Calculated properties

compound	system	method	remark	result
bare Cu(111)	reaction Ru(EtCp)(dmpd) → C14H19Ru* + H* (by C-H scission; Ru(EtCp)(dmpd) = (2,4-dimethylpentadienyl)(ethylcyclopentadienyl)ruthenium) at a full inhibitor layer of 3-hexyne (bound by hexyne → C6H9* + ½ H2; 2.7 per nm²), 1.48 nm² cell	r²SCAN+rVV10	not checked against measurements; a product has no bond to the surface, and might desorb; the inhibitors move aside, over an unknown barrier	reaction energy to the adsorbed products, relative to the separated reactants 0.62 eV
bare W(110)	reaction LaCp3 → C15H14La* + H* (by C-H scission; LaCp3 = tris(cyclopentadienyl)lanthanum) at a full inhibitor layer of (dimethylamino)trimethylsilane (bound by SiMe3(NMe2) → SiC5H14N* + ½ H2; 2.0 per nm²), less one molecule per cell,, 1.48 nm² cell, gas at 10 Pa	transition-state theory on rev-vdW-DF2//r²SCAN+rVV10	not checked against measurements; a higher saddle may lie on the way; an unconfirmed saddle; with estimated vibrations	activation energy for reaction out of the adsorbed state from the Arrhenius equation at 250 °C 0.52 eV; lg(k/s⁻¹) for the reaction starting from the adsorbed state, 250 °C 8.1; log10 of the back-reaction rate constant in s⁻¹ at 250 °C 1.1; log10 of the reaction probability at 250 °C 0.0
surface-hydroxylated (-111)-oriented monoclinic HfO2 carrying 2.3 terminally bound and 2.3 bridged OH per nm²	reaction O-[C3H9Si]* + Hf(NMe2)4 → O-Hf(NMe2)3* + [C3H9Si]NMe2 (Hf(NMe2)4 = tetrakis(dimethylamido)hafnium) at a full inhibitor layer of (dimethylamino)trimethylsilane (bound by SiMe3(NMe2) + H* → SiC3H9* + C2H7N; 3.1 per nm²), surface cell area 1.31 nm²	ωB97M-V//r²SCAN+rVV10	not checked against measurements; from a constrained structure, not a true saddle	ΔE_TS (vs. separated reactants) 2.40 eV; activation barrier from the adsorbed state 3.16 eV
bare Ru(0001)	reaction HfCp2Me2 → C12H15Hf* + H* (by C-H scission; HfCp2Me2 = bis(cyclopentadienyl)dimethylhafnium) at a full inhibitor layer of butanal (bound by butanal → C4H7O* + ½ H2; 3.8 per nm²), 1.57 nm² cell, gas at 10 Pa	transition-state theory on r²SCAN+rVV10	not checked against measurements; assumes that the H is carried off; the inhibitors move aside, over an unknown barrier; with estimated vibrations	lg(r_net / s⁻¹) per site, competing pathways excluded, T = 150 °C -17.1; lg(r_net / s⁻¹) per site, competing pathways excluded, T = 250 °C -14.5; lg(r_net / s⁻¹) per site, competing pathways excluded, T = 350 °C -12.7
bare (100) face of TiN	reaction Ru(chd)(CO)3 → Ru(chd)(CO)2* + CO* (Ru(chd)(CO)3 = tricarbonyl(1,3-cyclohexadiene)ruthenium) at a full inhibitor layer of aniline (bound by aniline → C6H6N* + ½ H2; 4.5 per nm²), less one molecule per cell,, in-plane cell area 1.78 nm², pressure of the gas 10 Pa	transition-state theory on r²SCAN+rVV10	not checked against measurements; a higher saddle may lie on the way; no saddle was found; the products lie above the transition state; with estimated vibrations	log10 of the gross forward rate per site in s⁻¹ at 250 °C, not corrected for the reverse reaction -2.7
H/Si(100)-(2×1) at one H per dimer atom	reaction C4H10O3P* + H2 → BuPO3H2 + H* at a full inhibitor layer of butylphosphonic acid (bound by BuPO3H2 + H* → PC4H10O3* + H2; 5.1 per nm²), in-plane cell area 1.18 nm², pressure of the gas 10 Pa	transition-state theory on optB88-vdW//r²SCAN+rVV10	r2SCAN+rVV10 missed its lab check on layers' densities and losses; an upper limit; from a constrained structure, not a true saddle; with estimated vibrations	lg(r_net / s⁻¹) per site, competing pathways excluded, T = 150 °C -27.6; lg(r_net / s⁻¹) per site, competing pathways excluded, T = 250 °C -21.6; lg(r_net / s⁻¹) per site, competing pathways excluded, T = 350 °C -17.5; lg(r_net / s⁻¹) per site, competing pathways excluded, T = 450 °C -14.5
a-SiO2 with an OH site density of 4.1 sites/nm²	reaction O-H* + HfCp(NMe2)3 → O-Hf(C5H5)(NMe2)2* + HNMe2 (HfCp(NMe2)3 = (cyclopentadienyl)tris(dimethylamido)hafnium) at a full inhibitor layer of (dimethylamino)dimethyl(octyl)silane (bound by SiMe2(nOct)(NMe2) + H* → SiC10H23* + C2H7N; 2.8 per nm²), in-plane cell area 1.45 nm², pressure of the gas 10 Pa	transition-state theory on r²SCAN+rVV10	not checked against measurements; from a constrained structure, not a true saddle; one patch of a glass that a learned potential made; the final products' energy is unknown; the slab has a lower form; with estimated vibrations	lg(r_net / s⁻¹) per site, competing pathways excluded, T = 150 °C -51.1; lg(r_net / s⁻¹) per site, competing pathways excluded, T = 250 °C -42.3; lg(r_net / s⁻¹) per site, competing pathways excluded, T = 350 °C -36.3
amorphous MoO3 with 4.1 OH per nm² (a model of molybdenum's native oxide)	reaction O-H* + Hf(MeCp)2Me2 → O-Hf(MeCp)Me2* + MeCpH (Hf(MeCp)2Me2 = dimethylbis(methylcyclopentadienyl)hafnium), 1.46 nm² cell	r²SCAN+rVV10	this method missed its lab check on barriers; from a constrained structure, not a true saddle; one patch of a glass that a learned potential made	activation barrier from the adsorbed state 0.94 eV; ΔE_TS (vs. separated reactants) -0.06 eV